DFT results

[Boltzmann equation in PET-MAD, on a structure that the potential relaxed and DFT didn't] LuCuTe2 (P3m1), temperature: 300: mean phonon thermal conductivity κph at 300 K from the Peierls-Boltzmann equation with a learned interatomic potential = 3.33 W/m·K, largest eigenvalue of the κl tensor at 300 K (MLIP + BTE) = 3.67 W/m·K, MLIP-BTE phonon thermal conductivity at 300 K, minimised over all directions = 2.66 W/m·K, ratio of maximum to minimum directional lattice thermal conductivity at 300 K from the Boltzmann transport equation with a machine learning interatomic potential = 1.38, MLIP-BTE average κ_lat at 300 K with no isotope scattering = 3.35 W/m·K, average phonon linewidth-to-frequency ratio at 300 K from the Boltzmann transport equation with a machine-learned interatomic potential = 2.30 %
[Boltzmann equation in PET-MAD, on a structure that the potential relaxed and DFT didn't] Be₂Ge₅N₈ (Pnma), temperature: 300: mean phonon thermal conductivity κph at 300 K from the Peierls-Boltzmann equation with a learned interatomic potential = 40.50 W/m·K, largest eigenvalue of the κl tensor at 300 K (MLIP + BTE) = 48.96 W/m·K, MLIP-BTE phonon thermal conductivity at 300 K, minimised over all directions = 30.28 W/m·K, ratio of maximum to minimum directional lattice thermal conductivity at 300 K from the Boltzmann transport equation with a machine learning interatomic potential = 1.62, MLIP-BTE average κ_lat at 300 K with no isotope scattering = 47.76 W/m·K, average phonon linewidth-to-frequency ratio at 300 K from the Boltzmann transport equation with a machine-learned interatomic potential = 0.33 %
[Boltzmann equation in PET-MAD, on a structure that the potential relaxed and DFT didn't] TaSbO₅ (P1̄), temperature: 300: mean phonon thermal conductivity κph at 300 K from the Peierls-Boltzmann equation with a learned interatomic potential = 17.18 W/m·K, largest eigenvalue of the κl tensor at 300 K (MLIP + BTE) = 22.94 W/m·K, MLIP-BTE phonon thermal conductivity at 300 K, minimised over all directions = 13.14 W/m·K, ratio of maximum to minimum directional lattice thermal conductivity at 300 K from the Boltzmann transport equation with a machine learning interatomic potential = 1.75, MLIP-BTE average κ_lat at 300 K with no isotope scattering = 17.21 W/m·K, average phonon linewidth-to-frequency ratio at 300 K from the Boltzmann transport equation with a machine-learned interatomic potential = 0.90 %
[Boltzmann equation in PET-OMat, on a structure that the potential relaxed and DFT didn't] BaCuO₂ (P4/mmm), temperature: 300: mean phonon thermal conductivity κph at 300 K from the Peierls-Boltzmann equation with a learned interatomic potential = 3.58 W/m·K, largest eigenvalue of the κl tensor at 300 K (MLIP + BTE) = 4.02 W/m·K, MLIP-BTE phonon thermal conductivity at 300 K, minimised over all directions = 2.70 W/m·K, ratio of maximum to minimum directional lattice thermal conductivity at 300 K from the Boltzmann transport equation with a machine learning interatomic potential = 1.49, MLIP-BTE average κ_lat at 300 K with no isotope scattering = 3.60 W/m·K, average phonon linewidth-to-frequency ratio at 300 K from the Boltzmann transport equation with a machine-learned interatomic potential = 6.37 %
[Boltzmann equation in PET-MAD, on a structure that the potential relaxed and DFT didn't] GePS (Pnma), temperature: 300: mean phonon thermal conductivity κph at 300 K from the Peierls-Boltzmann equation with a learned interatomic potential = 11.75 W/m·K, largest eigenvalue of the κl tensor at 300 K (MLIP + BTE) = 26.09 W/m·K, MLIP-BTE phonon thermal conductivity at 300 K, minimised over all directions = 2.88 W/m·K, ratio of maximum to minimum directional lattice thermal conductivity at 300 K from the Boltzmann transport equation with a machine learning interatomic potential = 9.05, MLIP-BTE average κ_lat at 300 K with no isotope scattering = 12.57 W/m·K, average phonon linewidth-to-frequency ratio at 300 K from the Boltzmann transport equation with a machine-learned interatomic potential = 0.58 %
[Boltzmann equation in PET-MAD, on a structure that the potential relaxed and DFT didn't] NbVO₅ (P4/n), temperature: 300: mean phonon thermal conductivity κph at 300 K from the Peierls-Boltzmann equation with a learned interatomic potential = 4.60 W/m·K, largest eigenvalue of the κl tensor at 300 K (MLIP + BTE) = 5.39 W/m·K, MLIP-BTE phonon thermal conductivity at 300 K, minimised over all directions = 3.03 W/m·K, ratio of maximum to minimum directional lattice thermal conductivity at 300 K from the Boltzmann transport equation with a machine learning interatomic potential = 1.78, MLIP-BTE average κ_lat at 300 K with no isotope scattering = 4.61 W/m·K, average phonon linewidth-to-frequency ratio at 300 K from the Boltzmann transport equation with a machine-learned interatomic potential = 2.89 %
[Boltzmann equation in PET-MAD, on a structure that the potential relaxed and DFT didn't] ordered Mg₀.₅Zn₁.₅NI (Pbca), temperature: 300: mean phonon thermal conductivity κph at 300 K from the Peierls-Boltzmann equation with a learned interatomic potential = 0.77 W/m·K, largest eigenvalue of the κl tensor at 300 K (MLIP + BTE) = 0.83 W/m·K, MLIP-BTE phonon thermal conductivity at 300 K, minimised over all directions = 0.74 W/m·K, ratio of maximum to minimum directional lattice thermal conductivity at 300 K from the Boltzmann transport equation with a machine learning interatomic potential = 1.12, MLIP-BTE average κ_lat at 300 K with no isotope scattering = 0.79 W/m·K, average phonon linewidth-to-frequency ratio at 300 K from the Boltzmann transport equation with a machine-learned interatomic potential = 6.43 %
[Boltzmann equation in PET-MAD, on a structure that the potential relaxed and DFT didn't] BaNiO₃ (P6₃/mmc), temperature: 300: mean phonon thermal conductivity κph at 300 K from the Peierls-Boltzmann equation with a learned interatomic potential = 17.21 W/m·K, largest eigenvalue of the κl tensor at 300 K (MLIP + BTE) = 45.36 W/m·K, MLIP-BTE phonon thermal conductivity at 300 K, minimised over all directions = 3.14 W/m·K, ratio of maximum to minimum directional lattice thermal conductivity at 300 K from the Boltzmann transport equation with a machine learning interatomic potential = 14.47, MLIP-BTE average κ_lat at 300 K with no isotope scattering = 18.34 W/m·K, average phonon linewidth-to-frequency ratio at 300 K from the Boltzmann transport equation with a machine-learned interatomic potential = 1.37 %